## gas-phase dissociation ZrEt4⁻ → ZrEt3 + C2H5⁻
ωB97M-V//ωB97X-D3(BJ) results
remark: not checked against measurements
ΔE_diss(0 K): 3.34 eV

## GaN (gallium mononitride) [P6₃mc], Se substituting for N at the I2 intrinsic stacking fault on (0001), q = +1
r2SCAN results
Bader charge of Se at the site nearest the fault plane: -0.91 e
dNN(Se), site closest to fault plane: 2.313 Å
Q_Bader(Se), far from the fault: -0.93 e
shortest interatomic distance to Se at a site far from the fault: 2.317 Å

## the Σ19 (32-50) twin boundary in WC-type WC
LAK + Landauer transport results
remark: the same calculation in r2SCAN missed its lab check on pure metals' clean boundaries
resistance–area product (RA): 11.3 fΩ m²
R̄: 69.6 %
area-normalized Landauer conductance: 0.06162 ×10¹⁵ S/m²

## the gas-phase dissociation CH2OH → HOCH + H, parent molecule: hydroxymethyl radical
ωB97M-V//ωB97X-D3(BJ) results
remark: not checked against measurements
bond cleavage energy at 0 K: 3.44 eV

## gaseous Mo(PF3)2⁺, cation of: bis(trifluorophosphine)molybdenum
ωB97M-V//ωB97X-D3(BJ) results
remark: a ground state's spin is unsure
ground-state multiplicity: 6

## bare NiAl(110), N atom (bonded to H and 2 C, and to Al of the surface) of intact adsorbed HNEt2, coverage 1.08 per nm²
r2SCAN ΔSCF on r2SCAN+rVV10 geometries results
remark: its lab check passed, but had no case like this
binding energy Eb of the nitrogen 1s level with respect to the Fermi energy after calibration to one experimental line: 399.97 eV

## RuO2 [P42/mnm], interstitial H, most stable site, H next to 1 O, H taken from H2 gas
RPBE on rescaled r2SCAN geometries results
remark: not checked against measurements; run without spin, though r2SCAN would give the crystal moments
solution energy without ZPE correction: -0.04 eV
zero-point-corrected dissolution energy (zero-point term from r²SCAN): 0.15 eV

## TS geometry for migration of atomic nitrogen into W(110), 1.8 N atoms per nm², between the lowest-energy surface and subsurface (depth ≤ 2.15 Å) sites
rev-vdW-DF2 results
greatest distance moved by a host atom: 0.52 Å
energy penalty for host lattice deformation: 1.58 eV